Calculated properties

BaHf0.75Ti0.25O3/Ba0.5Pb0.5Hf0.25Sn0.75O3 on Ba0.5Pb0.5Hf0.25Sn0.75O3(001) was studied in a dielectric-dependent hybrid with spin–orbit coupling, where its valence band offset of BaHf0.75Ti0.25O3 with respect to Ba0.5Pb0.5Hf0.25Sn0.75O3 equals -0.146 eV, its calculated band gap of BaHf0.75Ti0.25O3 equals 4.443 eV and its calculated band gap of Ba0.5Pb0.5Hf0.25Sn0.75O3 equals 4.250 eV.
Within a dielectric-dependent hybrid with spin–orbit coupling, BaHf0.75Ti0.25O3/SrSnO3 on BaHf0.75Ti0.25O3(001) is found to have a valence band offset of BaHf0.75Ti0.25O3 with respect to SrSnO3 of 0.379 eV, a calculated band gap of BaHf0.75Ti0.25O3 of 4.409 eV and a calculated band gap of SrSnO3 of 3.925 eV.
potassium tantalate/LaIn0.25Sc0.75O3 grown on KTaO3(001) was studied in a dielectric-dependent hybrid with spin–orbit coupling, where its valence band offset of KTaO3 with respect to LaIn0.25Sc0.75O3 equals -0.167 eV, its calculated band gap of KTaO3 equals 3.775 eV and its calculated band gap of LaIn0.25Sc0.75O3 equals 6.453 eV.
β-Al0.5In0.25Ga1.25O3/β-Al1.5In0.25Ga0.25O3 grown on β-Al0.5In0.25Ga1.25O3(001) was studied in a dielectric-dependent hybrid with spin–orbit coupling (remark: this method failed a lab check: barrier for holes), where its valence band offset of β-Al0.5In0.25Ga1.25O3 with respect to β-Al1.5In0.25Ga0.25O3 equals 0.399 eV.
Within HSE06 with spin–orbit coupling, ZnO/Cd0.25Zn0.75O on In0.3125Ga0.6875N(0001) (remark: this method failed a lab check: barrier for holes) is found to have a valence band offset of ZnO with respect to Cd0.25Zn0.75O of -0.102 eV.
Within a dielectric-dependent hybrid with spin–orbit coupling, β-Ga1.25Al0.75O3/β-Al1.25In0.25Ga0.5O3 grown on β-Ga2O3(010) (remark: this method failed a lab check: barrier for holes) is found to have a valence band offset of β-Ga1.25Al0.75O3 with respect to β-Al1.25In0.25Ga0.5O3 of 0.148 eV.
Within HSE06 with spin–orbit coupling, Ga0.1875Al0.8125N/Ga0.3125Al0.6875N grown on AlN(0001) (remark: this method failed a lab check: barrier for holes) is found to have a valence band offset of Ga0.1875Al0.8125N with respect to Ga0.3125Al0.6875N of -0.181 eV.
Within a dielectric-dependent hybrid with spin–orbit coupling, Ca0.5Pb0.5Sn0.75Ti0.25O3/KSb0.75Ta0.25O3 grown on Ca0.5Pb0.5Sn0.75Ti0.25O3(001) is found to have a valence band offset of Ca0.5Pb0.5Sn0.75Ti0.25O3 with respect to KSb0.75Ta0.25O3 of 1.311 eV, a calculated band gap of Ca0.5Pb0.5Sn0.75Ti0.25O3 of 3.753 eV and a calculated band gap of KSb0.75Ta0.25O3 of 3.073 eV.
KSb0.5Ta0.5O3/PbTi0.5Hf0.5O3 grown on SrTiO3(001) was studied in a dielectric-dependent hybrid with spin–orbit coupling, where its valence band offset of KSb0.5Ta0.5O3 with respect to PbTi0.5Hf0.5O3 equals -1.623 eV, its calculated band gap of KSb0.5Ta0.5O3 equals 5.484 eV and its calculated band gap of PbTi0.5Hf0.5O3 equals 3.064 eV.
Ga0.9375Al0.0625N/Ga0.75Al0.25N grown on GaN(0001) was studied in HSE06 with spin–orbit coupling (remark: this method failed a lab check: barrier for holes), where its valence band offset of Ga0.9375Al0.0625N with respect to Ga0.75Al0.25N equals 0.123 eV.
Within a dielectric-dependent hybrid with spin–orbit coupling, LaLu0.5Al0.5O3/Ca0.5Ba0.5SnO3 grown on Ca0.5Ba0.5SnO3(001) is found to have a valence band offset of LaLu0.5Al0.5O3 with respect to Ca0.5Ba0.5SnO3 of 0.982 eV, a calculated band gap of LaLu0.5Al0.5O3 of 6.424 eV and a calculated band gap of Ca0.5Ba0.5SnO3 of 4.005 eV.
β-Al1.5Ga0.5O3/β-Al0.5Ga1.5O3 on β-Al1.5Ga0.5O3(010) was studied in a dielectric-dependent hybrid with spin–orbit coupling (remark: this method failed a lab check: barrier for holes), where its valence band offset of β-Al1.5Ga0.5O3 with respect to β-Al0.5Ga1.5O3 equals -0.240 eV.
Within a dielectric-dependent hybrid with spin–orbit coupling, potassium niobate/sodium niobate grown on KNbO3(001) is found to have a valence band offset of KNbO3 with respect to NaNbO3 of -0.015 eV, a calculated band gap of KNbO3 of 2.889 eV and a calculated band gap of NaNbO3 of 3.134 eV.
Within a dielectric-dependent hybrid with spin–orbit coupling, β-AlGaO3/β-AlIn0.5Ga0.5O3 on β-Ga2O3(010) (remark: this method failed a lab check: barrier for holes) is found to have a valence band offset of β-AlGaO3 with respect to β-AlIn0.5Ga0.5O3 of 0.060 eV.
potassium metaantimonate/BiAlO3 grown on LSAT(001) was studied in a dielectric-dependent hybrid with spin–orbit coupling, where its valence band offset of KSbO3 with respect to BiAlO3 equals -1.046 eV, its calculated band gap of KSbO3 equals 1.999 eV and its calculated band gap of BiAlO3 equals 2.878 eV.
Within HSE06 with spin–orbit coupling, Al0.6875Ga0.3125N/Al0.8125Ga0.1875N on GaN(0001) (remark: this method failed a lab check: barrier for holes) is found to have a valence band offset of Al0.6875Ga0.3125N with respect to Al0.8125Ga0.1875N of 0.023 eV.